First-principles data

Compound, Case, Method, Remark, Thermochemical threshold E_th(0 K) [eV]
the gas-phase dissociative ionization e⁻ + Co(tmeda) → Co⁺ + tmeda + 2 e⁻, tmeda: tetramethylethylenediamine, PBE0-D3(BJ)//ωB97X-D3(BJ), not checked against measurements; a ground state's spin is unsure, 8.60
electron-impact ion-pair formation from gas-phase PdI2 giving PdI⁺ and I⁻, -, B2GP-PLYP-D3(BJ)//ωB97X-D3(BJ), not checked against measurements; a ground state's spin is unsure, 7.65
the gas-phase ion-pair formation e⁻ + Si(OH)(OtBu)3 → Si(OH)(OtBu)2⁺ + OtBu⁻ + e⁻, -, ωB97M-V//ωB97X-D3(BJ), not checked against measurements, 9.35
gas-phase dissociative ionization e⁻ + SiH3CH2SiH2Me → SiH3CHSiH2CH3⁺ (rearranged) + H + 2 e⁻, "parent molecule: 1,3-disilabutane", ωB97M-V//ωB97X-D3(BJ), not checked against measurements, 10.09
gas-phase dissociative ionization e⁻ + HfEt(NMe2)3 → Hf(NMe2)3 + C2H5⁺ + 2 e⁻, -, r²SCAN-D4//ωB97X-D3(BJ), not checked against measurements, 11.23
gas-phase dissociative electron attachment e⁻ + MoO2MeCl → MoO2Cl⁻ + CH3, -, ωB97M-V//ωB97X-D3(BJ), not checked against measurements; a ground state's spin is unsure, 0.35
Hf(GeH3)Cl2⁺ formation from gas-phase Hf(GeH3)Cl3 (e⁻ + Hf(GeH3)Cl3 → Hf(GeH3)Cl2⁺ + Cl + 2e⁻), -, B2GP-PLYP-D3(BJ)//ωB97X-D3(BJ), not checked against measurements, 12.77
CBr + I⁻ channel of DEA to gaseous CBrI, -, PBE0-D3(BJ)//ωB97X-D3(BJ), not checked against measurements, -0.88